Crystal  Symmetry  Case  measured  Theory  Result
orthorhombic Co<sub>4</sub>PtCu  Pmm2, No. 25  -  -  PBEsol+DMFT  calculated VBM–CBM gap 0.00 eV
4H-ZnS  P63mc  -0.5% biaxial strain in the (11-20) plane  unstrained ZnS (4H, P63mc): band gap = 3.85 eV  DD-PBE0  calculated VBM–CBM gap 3.34 eV
trigonal MgMoF<sub>6</sub>  P-31c, No. 163  +1.6% biaxial strain in the (0001) plane  -  HSE06  net spin moment 0.25 μB/atom
cubic NbRuFeIn  F-43m, No. 216  -  -  HSE12s  calculated VBM–CBM gap 1.16 eV